Computed values

| Crystal | Symmetry | System | Functional | Remark | Calculated bandgap [eV] | experimental value |
|---|---|---|---|---|---|---|
| monoclinic Ag2ZrSe3 | C2/m, no. 12 | - | DFT-r2SCAN | - | 0.9 | - |
| zinc blende InAs | F-43m, no. 216 | - | evGW0 | - | 0.4 | band gap 0.36 eV (sphalerite, at Γ) |
| tetragonal CaPbSe2 | P4/mmm, no. 123 | - | HSE06 with spin-orbit coupling | - | 0.2 | - |
| cubic ordered Hg0.75Cd0.25Te | P-43m, no. 215 | - | HSEsol | without spin-orbit coupling | 0.3 | - |
| Sr3Ga2O6 | R3 | - | DFT-HSE06 | - | 4.5 | - |
| wurtz-stannite Ag2CdGeS4 | - | - | HSE06+D3 | - | 1.9 | Ag2CdGeS4 (orthorhombic): band gap 2.32 eV |
| cubic IrPSe | P2_13, no. 198 | - | DFT-r2SCAN | - | 1.7 | - |
| rhombohedral Ir3Zn | R-3m, no. 166 | - | DFT-r2SCAN | - | 0.0 | - |
| cubic HgAl2S4 | Fd-3m, no. 227 | - | TASK | - | 2.0 | - |
| monoclinic Sr8GaHf7N16 | C2/m, no. 12 | spin polarisation off | r²SCANh | - | 0.0 | - |
| Ba24Ge7MoO40 | I-4m2 | - | r²SCANh | - | 1.6 | - |
| α-As4S4 | - | - | an optimally tuned hybrid with spin-orbit coupling | - | 2.6 | optical gap 2.4 eV (realgar, photoconductivity) |
| orthorhombic Mn2Co3Si | Cmmm, no. 65 | - | DFT-r2SCAN | - | 0.0 | - |
| cubic Ne63Li | Fm-3m, no. 225 | - | rev-vdW-DF2 | - | 0.7 | - |
| tetragonal Y3GaTe2 | I4/mmm, no. 139 | - | DFT-HSE06 | - | 0.0 | - |
| alpha-CuV2O6 | - | - | DFT-HSE06 | - | 3.2 | - |